Q: What does r²SCAN+D3(BJ) give for C4H4GaI3N2 (P-1) ((001) biaxial strain, ε∥ = +1.6%, ε⊥ = 0) (remark: doubtful)?
A: The mh* (harmonic average over directions) is 2.317 m₀.

Q: What does revTPSS give for InScZnO4 (R3m) ((0001) biaxial strain, ε∥ = +2%, ε⊥ = 0)?
A: The mh* (harmonic average over directions) is 0.850 m₀.

Q: What does WC give for CsAuBr2 (P4/nmm)?
A: The mh* (harmonic average over directions) is 1.114 m₀.

Task: estimate the DFT-PBEsol result for ScInSe2O8 (P-3m1) (remark: doubtful: two programs disagree under PBEsol).
Answer: mh* (harmonic average over directions) 3.686 m₀

Task: estimate the LDA (VWN) result for Rn (P6_3/mmc).
Answer: mh* (harmonic average over directions) 1.599 m₀

Q: What does DFT-PBEsol give for LaLuV2O8 (I-4m2) (-1.6% equibiaxial strain in (100)) (remark: doubtful)?
A: The mh* (harmonic average over directions) is 1.465 m₀.

Task: estimate the r²SCAN+D3(BJ) result for C7H4Cl2Se (P2_1/m) (remark: doubtful).
Answer: mh* (harmonic average over directions) 5.460 m₀

Task: estimate the AK13 result for CaSn2ZnO4 (Imm2).
Answer: mh* (harmonic average over directions) 0.912 m₀

Q: What does rev-vdW-DF2 give for SnGeSe2 (Pmn21)?
A: The mh* (harmonic average over directions) is 0.226 m₀.

Task: estimate the GLLB-SC result for Mg2SnSiAs4 (I-4) (+2% equibiaxial strain in (100)).
Answer: mh* (harmonic average over directions) 0.284 m₀

Task: estimate the DFT-r2SCAN result for ZnHfSe3 (R-3) (at 6 GPa).
Answer: mh* (harmonic average over directions) 0.382 m₀

Q: What does r²SCAN+D3(BJ)-ATM+SOC give for C12H6S6 (C2/c) (remark: doubtful)?
A: The mh* (harmonic average over directions) is 3.276 m₀.

Q: What does r²SCAN+D3(BJ) give for GaAlSe2 (P-6m2) (-3% equibiaxial strain in (0001))?
A: The mh* (harmonic average over directions) is 0.441 m₀, the median of the energy distribution of optical transitions is 5.547 eV, the ΔE vs. the undeformed cell is 18.96 meV atom⁻¹ and the average in-plane normal stress (+ tensile, − compressive) is -4.228 GPa.

Q: What does DFT-HSE06 give for IrSbP (P21/c) (-0.8% biaxial strain in the (001) plane) (remark: doubtful)?
A: The mh* (harmonic average over directions) is 0.350 m₀.

Q: What does DFT-r2SCAN give for B5PAs2Sb2 (I-4m2)?
A: The mh* (harmonic average over directions) is 0.220 m₀, the GH is 117.4 GPa, the Hill-averaged Young's modulus is 269.7 GPa, the elastic modulus C11 is 297.4 GPa and the elastic modulus C12 is 19.30 GPa.

Q: What does DFT-r2SCAN give for Cs2CdSbH (P2_1/m) (at the lattice parameters of Cs2CdAsH)?
A: The mh* (harmonic average over directions) is 0.342 m₀ and the median of the energy distribution of optical transitions is 3.938 eV.

Q: What does DFT-PBEsol give for Sc2In2Al3N7 (Cm) (uniaxial [010] strain of -1.6%)?
A: The mh* (harmonic average over directions) is 1.093 m₀, the ΔE vs. the undeformed cell is 2.251 meV atom⁻¹ and the σ_uniaxial (tensile > 0) is -4.284 GPa.

Task: estimate the DFT-r2SCAN result for B6As5Sb (Pm) (-2% biaxial strain in the (100) plane).
Answer: mh* (harmonic average over directions) 0.227 m₀, ΔE vs. the undeformed cell 12.96 meV atom⁻¹ and average in-plane normal stress (+ tensile, − compressive) -7.371 GPa

Task: estimate the r²SCAN+rVV10 result for CaIn2O4 (R-3m).
Answer: mh* (harmonic average over directions) 1.881 m₀

Q: What does r²SCAN+D3(BJ) give for InGeS3 (C2/m) (remark: doubtful)?
A: The mh* (harmonic average over directions) is 0.851 m₀.

Q: What does rev-vdW-DF2 give for CoI3 (C2/m) (-0.8% uniaxial strain along [010])?
A: The mh* (harmonic average over directions) is 1.384 m₀, the ΔE vs. the undeformed cell is 0.367 meV atom⁻¹ and the σ_uniaxial (tensile > 0) is -0.462 GPa.

Q: What does DFT (LDA) give for NaAgGa2S4 (I-42m) (remark: doubtful)?
A: The mh* (harmonic average over directions) is 1.026 m₀.

Q: What does DFT-PBEsol give for YSc3In2N6 (Amm2) (remark: doubtful: two programs disagree under PBEsol)?
A: The mh* (harmonic average over directions) is 0.753 m₀.

Task: estimate the SG4 result for Li2ZnBr2I2 (P1) (uniaxial [010] strain of -1%).
Answer: mh* (harmonic average over directions) 1.066 m₀, ΔE vs. the undeformed cell 0.097 meV atom⁻¹ and σ_uniaxial (tensile > 0) -0.086 GPa